Compound, Symmetry, System, Method, Remark, Result
"indium gallium oxide (amorphous, 2 In per 1 Ga)", -, "O atom (neighbours Ga at 1.90 Å (which has 4 O), In at 2.10 Å (5 O), In at 2.21 Å (5 O)), defect-free, melt-quenched sample 3, broadened by 1 eV, energy scale aligned to the experimental peak of ZnO", LAK with a full core hole on r²SCAN geometries, such values missed their lab check; a learned potential made the glass, onset energy of the oxygen K-edge NEXAFS spectrum at the 0.25 Mb level 531.63 eV; spectral centroid E_c of the oxygen K-edge absorption in the range 528 to 548 eV 538.38 eV; location of the 1st of 2 maxima in the O K-edge absorption cross-section 533.6 eV; O K-edge absorption peak energy (2nd of 2 peaks) 538.5 eV
(101)-oriented α-cristobalite SiO2 with 4.9 × 10¹⁴ surface OCH3 groups/cm², -, "C atom (in C6H6N; bonded to H and 2 C; one of 5 alike) of reacted aniline (split into C7H9N (with CH3 from the slab, with no bond to the surface) and H (on O)), coverage 0.61 × 10¹⁴ cm⁻²", PBEsol ΔSCF on r²SCAN+rVV10 geometries, not checked against measurements; other products may be lower, "C 1s XPS chemical shift vs. C bonded to H and 2 C in gaseous aniline, mean of 5 such atoms -0.85 eV"
"Fe/InAs(110) (single adatom, bare surface)", -, -, r²SCAN+rVV10, functionals disagree on its spin, shortest distance to an As atom at the transition state of the lowest-barrier hop 2.51 Å; height above the topmost atom of the clean surface at the saddle point of the lowest-barrier hop -0.17 Å; Bader charge at the transition state for the most favourable hop 0.49 e; magnitude of the adatom's Hirshfeld spin moment at the transition state of the lowest-barrier hop 3.35 μ_B
ordered Hf0.5Zr0.5O2, "Pc, No. 7", "Ag at the Hf position (AgHf), polar orthorhombic phase, Hf and Zr in alternate (001) planes, charge -2, spin 1/2, about C1 symmetry, nucleus: O with 1 Hf at 2.01 Å, 1 Zr at 2.10 Å and 1 Ag at 2.16 Å, 2.16 Å from the atom with the most spin", r²SCAN on HSE06 geometries, -, ¹⁷O quadrupolar coupling constant C_Q -3.23 MHz; Voronoi atomic spin population ρ 0.130 electrons
H-decorated O vacancy near the interface of amorphous HfO2 on amorphous SiO2, -, "within non-crystalline SiO2, 5.5 Å from interface no. 1", HISS, one site in one model; the passivant doesn't stay bonded at the defect; not checked against measurements, "dissociation energy for release of a free H atom, defect charge q = +2 in both initial and final states 0.94 eV; energy released on binding a free H atom, with the Fermi level at the valence-band maximum of amorphous HfO2 3.75 eV"
argutite (GeO2), -, "vacancy-Sb pair (VGe–SbGe), charge -2, spin 1/2, about C1 symmetry, nucleus: Sb with 6 O at 1.86 to 2.04 Å, part of the defect, 4.44 Å from the atom with the most spin", DD-PBE0 on HSE06 geometries, "the sign means little, as η is near 1", ¹²¹Sb quadrupolar coupling constant C_Q -160 MHz
"TiO2(101) (anatase, clean surface)", -, "ordered monolayer of C6H6O (R-OH → RO* + H*, R = phenyl, H* on a surface anion), grafting density 3.45 molecules/nm², 2 per simulation cell", r²SCAN+rVV10 on rev-vdW-DF2 geometries, not checked against measurements, monolayer formation energy per molecule from the uncoated substrate and the vapor (negative values favorable) -1.43 eV
t-HfO2:Mg (P42/nmc) with 6.25% Mg on the cation sublattice and 3.12% charge-compensating V_O on the O sublattice, -, "in-plane cell vectors of the polar phase's (001) plane scaled by -2% biaxial strain, own orientation of lowest energy, one special quasi-random Hf30Mg2O62 cell", r²SCAN+rVV10, "the tetragonal cell is distorted, and is tetragonal only on average", density 10.248 g cm⁻³; effective polar-mode frequency 251 1/cm
cubic Si, "Fd-3m, No. 227", "Mn on an interstitial site at the Shockley partial with a 90° angle between Burgers vector and dislocation line, Burgers vector 1/6⟨112⟩, line along ⟨110⟩, glide plane (111), core structure: glide set, with the single-period reconstruction, one defect per 15.4 Å of line", DFT (r2SCAN), "this method missed its lab check; the clean core has a lower form, which was corrected for", "E_b to the dislocation (q = +1, E_b > 0 attractive) 0.45 eV; E_b to the dislocation (q = 0, E_b > 0 attractive) 0.60 eV"
amorphous Ga-Zn oxide (Ga:Zn = 1:1), -, "mean spectrum of 8 random O atoms, defect-free, quenched sample 1, 1 eV broadening, energy scale calibrated to ZnO's measured peak", r²SCAN with a full core hole, not checked against measurements; a learned potential made the glass, σ_abs at the only O K-edge peak 1.11 Mb
amorphous TiSi2O6, -, "one H2O molecule, at one cell's lowest site, centred 2.09 Å from the nearest atom of the undisturbed glass, closest contact H to O 1.61 Å", r²SCAN+rVV10, not checked against measurements; a learned potential made the glass; bonds of the glass change, "solution energy (relative to the free gas, negative if bound) -1.58 eV; zero-point energy (ZPE) contribution to the energy of solution 0.12 eV"
adlayer of RuCp on Ru(10-15), -, simulation cell of 1.35 nm² in the surface plane, rev-vdW-DF2, a lone adsorbate has a lower form, work function at a coverage of 0.7 per nm² 4.36 eV; layer-averaged Bader charge of the adsorbates at a surface density of 0.7 nm⁻² 0.09 e
aqueous Sn–N bond cleavage by HF and H3O⁺ in the SnF3-NHSn(OH)3 cluster model of an oxidized tin nitride surface, -, "via initial addition of the incoming ligand to the metal, 1 M etchant as a preformed complex, 3 added explicit waters", PBE0-D3(BJ)/SMD//B3LYP-D4, "this method missed its lab check; includes the metal's uptake of water; the metal may hold too few waters; forms with a further bridge, which can be much lower, were left out", "G(reactant complex) − G(separated reactants) at 25 °C -163.2 kJ/mol; Gibbs free energy of the first transition state (Sn-F bond formation and 2 H transfers) relative to the separated reactants at 25 °C -118.7 kJ/mol; ΔG of the intermediate vs. separated reactants (bond intact, new ligand other than H2O on the metal, 25 °C) -187.9 kJ/mol; Gibbs free energy ΔG at 25 °C of the second transition state, in which the Sn–N bond breaks and H is transferred, referenced to infinitely separated reactants -89.8 kJ/mol; free energy of the product complex with respect to the isolated reactants at 25 °C -219.3 kJ/mol"
"Mn_2 on O-terminated TiN(111), O filling every site of the next N layer", -, without surface reaction, r²SCAN+rVV10, this method missed its lab check; an idealized termination, E(heaped or upright) − E(flat-lying) 1.36 eV
hexagonal SiC, "P63mc, No. 186", "tantalum on the silicon sublattice at the Si core of a basal 90° Shockley partial, 4H polytype, Burgers vector 1/3⟨1-100⟩, line along ⟨11-20⟩, glide plane (0001), core structure: glide set, with the single-period reconstruction, one defect per 12.3 Å of line", HSE06 on r²SCAN geometries, not checked against measurements, "most stable charge state at the dislocation core with the Fermi level at mid-gap 1 e; ground-state charge of the defect in bulk material away from the dislocation, E_F at the middle of the band gap 1 e; charge transition level ε(+1/0) at the dislocation core, relative to the bulk VBM 2.01 eV; charge transition level ε(0/-1) at the dislocation core, relative to the bulk VBM 2.28 eV; bulk defect level (+1/0) above E_v 2.51 eV; bulk defect level (0/-1) above E_v 3.13 eV"
Ir grown on Ir(100) by thermal ALD from alternating exposures to (MeCp)Ir(cod) and H2, -, "doses: 10 Pa for 2 s then 100 Pa for 10 s, with 5 s purges, cod: 1,5-cyclooctadiene", a mean-field microkinetic model on rev-vdW-DF2 (worse than guessing on published processes), "this model missed its lab check; the model has no sink for the precursor's carbon, so any that stays limits growth; no sign that the precursor is stable; the precursor may go on decomposing, so the real window may end far lower; the film may be impure", "upper bound of the ALD temperature window, 50–400 °C scan 400 °C"
O on N's site with added H near the interface of Si3N4 on the polar faces of GaN, -, "6.0 Å deep in GaN, interface 2, N-face (000-1) GaN/Si3N4", DFT (r2SCAN), one site in one model; the same calculation in HSE06 missed its lab check, "ε(+2/0) − E_VBM, GaN 2.00 eV"
cubic Y2O3, -, "Zr-F pair (ZrY–FO), charge -1, spin 1/2, on the Y site with 6 O at a mean 2.28 Å, about C1 symmetry, nucleus: Zr with 5 O at 2.07 to 2.44 Å, part of the defect, 3.94 Å from the atom with the most spin", hybrid DFT (HSE06), hardly checked against measurements for such a metal; the isotropic part is numerically unsure by about 3 MHz; the isotropic part lacks core polarization, ⁹¹Zr Fermi contact term A_iso -0.44 MHz
bare RuAl(110), -, "ordered monolayer of the thiol C7H8S (R-SH → RS* + ½ H2, R = benzyl)", rev-vdW-DF2, "not checked against measurements; r2SCAN+rVV10's magnetism here may be an artefact; a small difference, which magnifies errors; at one density or more, a ring has leant over, and binds through its carbons", "incremental reaction energy per added molecule (3.19 → 3.99 nm⁻², negative if exothermic) -1.5 eV"
equilibrium [Ca(H2O)9]²⁺ + C2H4O7P2⁴⁻ ⇌ [Ca(C2H4O7P2)(H2O)5]²⁻ + 4 H2O in aqueous solution, -, "ligand, in any protonation state: 1-hydroxyethane-1,1-diphosphonate", PBE0-D3(BJ)/SMD//B3LYP-D4 with no outer waters, the same calculation in ωB97M-V/SMD missed its lab check; the method's mean absolute error on like measurements is 10.0 log units, log10 K_assoc at T = 25 °C 27.6
Ni(111) with 1.2 I per nm² on its terrace, -, "etch step *Ni + *I → NiI(g) (the Ni is an adatom, and takes I from the terrace), 0.83 nm² cell", r²SCAN+rVV10, -, q_TS(I) of the reacting atom (Bader) -0.29 e
interstitial H in amorphous Sn-Zn-O with an Sn/Zn atomic ratio of 1/2, -, "N = 154 atoms, sample 2", DD-PBE0, a learned potential made the glass; not checked against measurements; corrected for the glass's own relaxation, "E_c − E(+1/-1) between the ground-state sites of the two charge states (q = -1: hydride only) -0.35 eV; CTL (+1/-1) depth from the CBM, most stable site at each charge 0.04 eV"
hydrogen adatom on Al-terminated Al3Ta(110) bearing 17.2 preadsorbed Al atoms per square nanometre, -, simulation cell of 1.4 nm² in the surface plane, r²SCAN+rVV10//rev-vdW-DF2, the same calculation in rev-vdW-DF2 missed its lab check on clean surfaces, reaction energy of formation from gaseous H2 -0.08 eV; ΔE_ads relative to the clean surface (positive = weaker adsorption) -0.13 eV
a-Al2O3 (7.2 OH/nm²), -, "C atom (in a molecule with no bond to the surface; bonded to H, 2 C and Ru; one of 10 alike) of intact adsorbed RuCp2, coverage 0.90 × 10¹⁴ cm⁻²", r²SCAN ΔSCF on r²SCAN+rVV10 geometries, "not checked against measurements; one small patch, and a learned potential made the glass; the surface is metastable, as it has a lower form", "core-level C 1s binding-energy shift (relative to C bonded to H, 2 C and Ru in gaseous RuCp2) -0.67 eV; initial-state part of the C 1s shift (relative to C bonded to H, 2 C and Ru in gaseous RuCp2) 0.16 eV; final-state (screening) part of the C 1s shift (relative to C bonded to H, 2 C and Ru in gaseous RuCp2) -0.83 eV"
amorphous InGaZnO_x (In/Ga/Zn molar ratio 1/4/1), -, "O atom (bonded to 1 In and 2 Ga at 1.82 to 2.13 Å), melt-quench model no. 7, without defects", HSE06 on r²SCAN geometries, such values missed their lab check; a learned potential made the glass, ¹⁷O quadrupolar coupling constant C_Q 5.21 MHz
CH2CHCH2* → CH2CCH2* + H* on Si-terminated NiSi2(111) with 2.6 Si/nm² preadsorbed, -, simulation cell of 1.15 nm² in the surface plane, optB88-vdW//rev-vdW-DF2, not checked against measurements; the surface itself rearranges, reaction energy at infinite separation of the adsorbed species 0.01 eV
glassy SnO2, -, "reaction Sn-O + HBr → Sn-Br + H-O of one molecule with one Sn-O bond, one bond chosen as representative, 2.05 Å long, coordination 6 O at the attacked Sn and 3 Sn at the leaving O, angles to the bond at that O 102° and 130°", r²SCAN on r²SCAN+rVV10 geometries, not checked against measurements; a learned potential made the glass; other bonds change too; the search is unsure in glasses with a metal; includes a lasting rearrangement of the glass, energy of the unreacted molecule adjacent to the bond vs. the isolated molecule and guest-free glass 5.30 eV
reaction Ni(iPr-amd)2* → Ni(iPr-amd)* + iPr-amd* on Ni/Si-terminated NiSi(111) precovered with 3.9 I per nm², -, "1.54 nm² cell, iPr-amd: N,N'-diisopropylacetamidinate", harmonic transition-state theory on optB88-vdW//rev-vdW-DF2, "the same calculation in rev-vdW-DF2 missed its lab check on clean surfaces' barriers; the surface itself rearranges; the layer rearranges into a higher form than its reference, and a lower one may exist; close to its periodic image, so may depend on the cell's size; the path may rise further; a lower path may have been missed; getting through the layer probably has a higher barrier; only an estimate, as no saddle converged; may be too fast, as any rise to the separated fragments isn't counted", "log10 of the forward rate constant in s⁻¹ at 200 °C 2.4; log10 of the forward rate constant in s⁻¹ at 300 °C 3.2; log10 of the forward rate constant in s⁻¹ at 400 °C 3.7; log₁₀ of the reaction probability per gas-surface collision at 300 °C, without blocking by the layer -1.0"
"indium gallium oxide (amorphous, 1 In per 1 Ga)", -, "O atom (neighbours Ga at 1.88 Å (which has 4 O), Ga at 1.98 Å (5 O), In at 2.20 Å (5 O), In at 2.61 Å (5 O); 2.25 Å from the defect) at an O vacancy (charge 0; the missing O was bonded to 3 In and 1 Ga; nearest metals In at 1.7 Å, In at 2.0 Å, In at 2.4 Å, Ga at 2.4 Å and Ga at 3.4 Å), 1 eV broadening applied, energy calibrant: measured ZnO peak", LAK with a full core hole on r²SCAN geometries, such values missed their lab check; a learned potential made the glass, onset energy of the oxygen K-edge NEXAFS spectrum at the 0.25 Mb level 531.46 eV; spectral centroid E_c of the oxygen K-edge absorption in the range 528 to 548 eV 538.31 eV; location of the 1st of 3 maxima in the O K-edge absorption cross-section 535.0 eV; O K-edge absorption peak energy (2nd of 3 peaks) 538.3 eV; oxygen K-edge NEXAFS peak position (3rd peak out of 3) 544.1 eV
amorphous InGaZnO_x (In/Ga/Zn molar ratio 3/2/1), -, "O atom (neighbours Ga at 1.83 Å (which has 4 O), In at 2.10 Å (6 O), In at 2.13 Å (6 O); 2.52 Å from the defect) at interstitial H (charge -1; as H on metal; nearest metals Ga at 1.7 Å, Zn at 1.7 Å, Ga at 2.4 Å, In at 2.9 Å and In at 2.9 Å)", HSE06 ΔSCF on r²SCAN geometries, "not checked against measurements; a learned potential made the glass; usually not the lowest form at this charge; without the cell's charged background, about 0.2 eV higher per unit of positive charge", "O 1s chemical shift in binding energy, referenced to the average of all O sites in the defect-free film -0.13 eV"
"the aqueous cleavage of the Si-H bond of SiH-H on an edge of a ten-atom cage cut from silicon and capped with H, as on a (100) face (a cluster model of silicon) by F⁻ with NH4⁺", -, "3 further explicit waters, etchant at 1 mol/L, its parts already together, direct path with no adduct", ωB97M-V/C-PCM//B3LYP-D4, this method missed its lab check, "G(reactant complex) − G(separated reactants) at 25 °C 38.4 kJ/mol; ΔG_TS relative to the free reactants at 25 °C (Si–F formed, Si–H broken, H transferred) 102.0 kJ/mol; free energy of the product complex with respect to the isolated reactants at 25 °C -17.6 kJ/mol"
monoclinic Al7BN8, "Cm, No. 8", "Re at the Al position (ReAl), alloy with ordered site occupancy, 4b crystallographic site with 4 adjacent nitrogen atoms, 1.90 Å away on average", r²SCAN with HSE06 band edges, such peaks were too low in GaN, emission maximum assuming radiative electron capture by a center of charge +2 1.92 eV